Calculated properties

Task: estimate the r2SCAN on r2SCAN+rVV10 geometries result for a surface O atom (bonded to H, and to Xe of the adsorbate; accepting an H bond from O, donating an H bond to O; 1.4 Å above the adsorbate-free surface's top heavy atom) beside reacted XeF2 (split into FHOXe (with OH from the slab, with no bond to the surface) and F (on Si)) on OH-terminated α-cristobalite SiO2(101) bearing 4.9 single Si–OH groups per square nanometer (coverage 0.61 per nm²) (remark: other products may be lower).
Answer: Bader atomic charge q(O) in the electronic ground state -1.09 e and net Bader charge of the core-ionized oxygen atom, core-hole charge included -0.76 e

Q: What does r2SCAN on r2SCAN+rVV10 geometries give for an O atom (in C5MoO5; bonded to C, and to Hf of the surface; one of 2 alike) of the adsorbed product of the step Mo(CO)6 → Mo(CO)5* + CO on HfO2(-111) (monoclinic, hydroxylated, 2.3 terminal OH nm⁻² + 2.3 bridging OH nm⁻²) (coverage 0.76 per nm²) (remark: the product may have lower forms)?
A: The Bader atomic charge q(O) in the electronic ground state is -1.22 e, the net Bader charge of the core-ionized oxygen atom, core-hole charge included is -0.74 e and the adsorbate's uptake of Bader electrons in response to core ionisation (overstates the charge transfer) is 0.15.

Task: estimate the r2SCAN on r2SCAN+rVV10 geometries result for an O atom (bonded to C; one of 3 alike) of intact adsorbed Mo(CO)6 on clean (110) surface of RuAl (coverage 1.00 per nm²) (remark: at best metastable, as a reacted form is lower).
Answer: Bader atomic charge q(O) in the electronic ground state -1.12 e and full span of initial-state O 1s XPS shifts within the set of like atoms (highest − lowest) 0.19 eV

Q: What does r2SCAN on r2SCAN+rVV10 geometries give for an O atom (in OH; bonded to H, and to Ti of the surface; donating an H bond to O) of reacted MeSO3H (split into CH3O2S (on Ti) and OH (on Ti)) on clean (100) surface of TiN (coverage 0.86 per nm²) (remark: other products may be lower)?
A: The Bader atomic charge q(O) in the electronic ground state is -1.19 e, the net Bader charge of the core-ionized oxygen atom, core-hole charge included is -0.89 e and the adsorbate's uptake of Bader electrons in response to core ionisation (overstates the charge transfer) is 0.45.

Task: estimate the DFT-r2SCAN result for Cl on O's site next to interstitial O in monoclinic ZrO2 in P21/c (charge -1, on the O site with 3 Zr at 2.05 to 2.16 Å, atom: O with 3 Zr at 2.12 to 2.19 Å, 4 O at 2.39 to 2.65 Å and 1 Cl at 2.64 Å, part of the defect).
Answer: ground-state q_Bader(O) -1.29 e

Task: estimate the r2SCAN on r2SCAN+rVV10 geometries result for a surface O atom (bonded to Ga, and to Mo of the adsorbate; level with the adsorbate-free surface's top heavy atom) beside the adsorbed product of the step O-H* + MoO2Cl2 → O-MoO2Cl* + HCl on amorphous InGaZnO4 with 6.9 OH per nm² (coverage 0.86 per nm²) (remark: one small patch, and a learned potential made the glass; the surface is metastable, as it has a lower form; the product may have lower forms).
Answer: Bader atomic charge q(O) in the electronic ground state -1.10 e and net Bader charge of the core-ionized oxygen atom, core-hole charge included -0.69 e

Task: estimate the r2SCAN on r2SCAN+rVV10 geometries result for an O atom (bonded to N, and to Al of the surface) of intact adsorbed N2O on bare α-Al2O3(0001) (coverage 0.73 per nm²).
Answer: Bader atomic charge q(O) in the electronic ground state -0.48 e

Task: estimate the DFT-r2SCAN result for the Y vacancy paired with the O vacancy (V_Y–V_O) in bixbyite Y2O3 (charge -1, on the Y site with 6 O at 2.25 to 2.33 Å, atom: O with 3 Y at 2.12 to 2.21 Å, 2.6 Å from the defect).
Answer: ground-state q_Bader(O) -1.42 e and change in O Bader charge relative to the perfect crystal 0.05 e

Q: What does r2SCAN on r2SCAN+rVV10 geometries give for a surface O atom (bonded to 3 In, and to Hf of the adsorbate; 0.1 Å above the adsorbate-free surface's top heavy atom) beside the adsorbed product of the step HfCl4 → HfCl3* + Cl* on In2O3(111) (bixbyite, clean surface) (coverage 0.56 per nm²) (remark: the product may have lower forms)?
A: The Bader atomic charge q(O) in the electronic ground state is -1.29 e and the net Bader charge of the core-ionized oxygen atom, core-hole charge included is -0.82 e.

Task: estimate the DFT-r2SCAN result for interstitial O at the coherent twin boundary on (112) in W in Im-3m.
Answer: Bader charge of O at the lowest-energy site in the fault -1.34 e, nearest-neighbor distance of O at the most stable fault site 2.029 Å, Bader charge of O far from the fault -1.30 e, distance between O and its closest neighboring atom, far from the fault 1.954 Å and V_rel (far from the fault) 9.4 Å^3

Task: estimate the r2SCAN on r2SCAN+rVV10 geometries result for an O atom (bonded to Mo, and to Si of the surface; one of 2 alike) of intact adsorbed MoO2Cl2 on clean NiSi(010) (Pnma setting, b the shortest axis) (coverage 0.89 per nm²) (remark: the thin slab distorts; the surface is metastable, as it has a lower form).
Answer: Bader atomic charge q(O) in the electronic ground state -1.31 e, net Bader charge of the core-ionized oxygen atom, core-hole charge included -0.86 e, adsorbate's uptake of Bader electrons in response to core ionisation (overstates the charge transfer) 0.71 and full span of initial-state O 1s XPS shifts within the set of like atoms (highest − lowest) 0.21 eV

Q: What does r2SCAN on r2SCAN+rVV10 geometries give for an O atom (in a molecule with no bond to the surface; bonded to H and C; accepting an H bond from O, donating an H bond to O) of intact adsorbed MeOH on Si(100)-(2×1) slab with one OH at the same end of every dimer in a row and one H at the opposite end (coverage 0.85 per nm²)?
A: The Bader atomic charge q(O) in the electronic ground state is -1.24 e, the net Bader charge of the core-ionized oxygen atom, core-hole charge included is -0.91 e and the adsorbate's uptake of Bader electrons in response to core ionisation (overstates the charge transfer) is 0.14.